DFT results

Rh3Ga2Al2 (space group R-3m, no. 166), (0001) surface, 13.5 Å thick layer
functional: HSE06 hybrid DFT
density of states within about 0.2 eV of the Fermi level: 0.415 states/eV per atom